formula; space group; case; functional; result
Sr2Cu3O5 (0 0 1); Immm; top layer SrO, then CuO, from the bulk band edges; r²SCAN; electron affinity 2.28 eV
ScHf3C2S2; P3m1; neutral C vacancy, site 1c at 2/3 1/3 0.9, C-rich; r²SCAN; defect formation energy 2.97 eV
SrCu2O3 (0 0 1); Cmmm; top layer a half layer of Sr, then Cu2O3, from the bulk band edges; HSE06; electron affinity -0.40 eV
Pb2PdBr6 (1 1 1); P2_1/c; top layer Br, then Br and Br; r²SCAN+rVV10; outer atoms move out from slab middle (Br) 0.00 Å